DFT results

Co$_4$Nb$_3$TaSi$_4$ (P$\bar{4}$3m, No. 215); DFT (PBEsol); CBM effective mass: 0.21 m_e